{"formula": "AuBiOTe", "sg": "Cmme, #67", "case": "at 1.5 gigapascals", "xc": "DFT-r2SCAN", "calculated band gap [eV]": 0.30}
{"formula": "ordered LiIn0.5Ga0.5S2", "sg": "I-4, #82", "xc": "DFT-PBEsol", "bulk modulus K [GPa]": 43}
{"formula": "Ca6ZrSe8", "sg": "Fm-3m", "case": "-1.2% biaxial strain in the (111) plane", "xc": "DFT-r2SCAN", "static dielectric constant": 12.2}
{"formula": "CaSnAs2O8", "sg": "C2/m, #12", "xc": "MACE-MPA-0 (machine-learned potential)", "VRH shear modulus G [GPa]": 39.55, "Hill Young's modulus EH [GPa]": 97.06, "Poisson's ratio (Voigt–Reuss–Hill average)": 0.227, "longitudinal wave speed cL in a polycrystal [km/s]": 5.178, "shear sound speed (polycrystalline) [km/s]": 3.076, "θD from elastic constants [K]": 416.3}
{"formula": "kesterite copper zinc tin selenide", "sg": "I-4, #82", "case": "-2% [001] uniaxial strain", "xc": "DFT-HSE06", "calculated direct band gap [eV]": 0.749, "expt.": "unstrained Cu2ZnSnSe4 (tetragonal, I-4): band gap 1.0 eV"}
{"formula": "InGaBP3", "sg": "P3m1", "xc": "GW (G₀W₀@PBEsol)", "calculated band gap [eV]": 0.72}
{"formula": "BaBeSi", "sg": "Pnma, #62", "xc": "DFT (LDA)", "bulk modulus K [GPa]": 43}
{"formula": "PdNi2Al3", "sg": "P4/mmm, #123", "xc": "SevenNet-l3i5 (machine-learned potential)", "cell volume per atom [Å³ per atom]": 12.9}
{"formula": "LaVO4", "sg": "I41/a", "case": "started as C2/c", "xc": "DFT-r2SCAN", "shear sound speed (polycrystalline) [km/s]": 3.035, "θD from elastic constants [K]": 426.5}
{"formula": "Si2Ge3C", "sg": "Imm2, #44", "xc": "MS-B86bl", "cell volume per atom [Å³ per atom]": 18.0}
{"formula": "SrLaPd2", "sg": "P4/mmm, #123", "xc": "GAM", "c33 [GPa]": 71.39, "c44 [GPa]": 15.62, "Poisson's ratio (Voigt–Reuss–Hill average)": 0.304, "longitudinal wave speed cL in a polycrystal [km/s]": 3.106, "shear sound speed (polycrystalline) [km/s]": 1.648, "θD from elastic constants [K]": 181.7}
{"formula": "RbZnSbI6", "sg": "P312, #149", "xc": "DFT-r2SCAN", "remark": "doubtful", "mh* (harmonic average over directions) [m_0]": 3.027}